DFT results

r2SCAN run on Ag3 Hf1 O5 Rh1 [Pc, No. 7] finished: E_f = -1.4 eV/atom
r2SCAN+rVV10 run on (111) As1 Li1 Mn1 surface [F-43m, No. 216] (remark: may be polar) finished: surface energy σ = 0.8 J m-2
r2SCAN run on C4 Hf1 Zr4 [P-1, No. 2] finished: ρ = 7.55 g/cm3, ΔE vs. competing phases = 2 meV/atom, cohesive energy = 7.59 eV/atom, DOS(EF) = 0.29 per eV per atom
r2SCAN run on Ti3OsIr [C2/m] finished: volume = 15 Å3/atom
r2SCAN run on Ag17 Cr1 K36 Sb18 [P-1, No. 2] finished: volume = 34 Å3/atom
r2SCAN+rVV10 run on Ta3Sb4 [C2/m] finished: ρ = 11.07 g/cm3, ΔE vs. competing phases = 81 meV/atom, cohesive energy = 5.30 eV/atom, DOS(EF) = 0.39 per eV per atom
r2SCAN run on Al1 C1 Mo1 Y1 [I4mm, No. 107] finished: E_f = -0.2 eV/atom
r2SCAN+rVV10 run on Cu1 N1 O6 W1 [P2_1/c, No. 14] finished: E_f = -1.3 eV/atom
r2SCAN run on cubic antiperovskite MgNi3C (remark: the magnetic order is undecided) finished: maximum atomic magnetic moment μ_max = 0.16 μ_B, μ_0M_s = 0.12 T, modulus of the electron spin polarization P(EF) = 65 %, magnetic energy difference ΔE = E_other − EFM (lowest-energy other order) = 1.3 meV per magnetic atom
r2SCAN+U run on NaCuNi3O8 [P21/m] finished: ρ = 3.98 g/cm3, ΔE vs. competing phases = 79 meV/atom
r2SCAN run on (101) Au3 Bi2 Cs3 surface [P2_1/m, No. 11] (remark: perhaps lowered by a distortion) finished: surface energy σ = 0.2 J m-2
r2SCAN run on C4 Cr3 Nb2 [R-3m, No. 166] finished: ρ = 6.72 g/cm3, ΔE vs. competing phases = 45 meV/atom, cohesive energy = 6.22 eV/atom, DOS(EF) = 0.17 per eV per atom
r2SCAN run on ordered Sr0.5Ca0.5TaO3 [Pmc2_1, No. 26] finished: ρ = 7.69 g/cm3, ΔE vs. competing phases = 111 meV/atom, cohesive energy = 6.77 eV/atom, DOS(EF) = 0.27 per eV per atom
r2SCAN run on Mn2 Na4 O10 Rh1 Sc3 [P-3m1, No. 164] finished: E_f = -2.5 eV/atom
r2SCAN+rVV10 run on ordered CuTe0.5S0.5 [P-4m2, No. 115] finished: net spin moment = 0.0 μB per atom
r2SCAN+rVV10 run on ZrSn2O6 [Pbcn] finished: calculated E_gap = 3.0 eV
r2SCAN run on As6 Be4 Ge5 Po1 [F-43m, No. 216] finished: E_f = -0.2 eV/atom
r2SCAN run on U2NiIr3 [P63/mmc] finished: E_f = -0.6 eV/atom
r2SCAN run on Pt6 Ta1 V1 [P4/mmm, No. 123] finished: calculated E_gap = 0.0 eV
r2SCAN+U run on CuCrTiO4 [P31m] (remark: the magnetic order is undecided) finished: net spin moment = 0.0 μB per atom
r2SCAN run on Ag1 C3 Zn5 [P3m1, No. 156] finished: ρ = 6.91 g/cm3, ΔE vs. competing phases = 775 meV/atom, cohesive energy = 2.92 eV/atom, DOS(EF) = 0.18 per eV per atom
r2SCAN run on MgBe6C2N2 [P-4m2] finished: net spin moment = 0.0 μB per atom
HSE06 run on O3 Sc1 V1 [R-3, No. 148] finished: calculated smallest direct gap = 2.96 eV
r2SCAN run on Al1 In1 O3 [C2/m, No. 12] finished: volume = 12 Å3/atom